Simulation summary

According to HSE06, rhombohedral Rb4MgBr6 in R-3c has a calculated smallest valence-to-conduction band separation at the same k-point of 5.28 eV.

According to r²SCAN, hexagonal NdBN3H3 in P6_3/m has a V/N of 11 Å3/atom.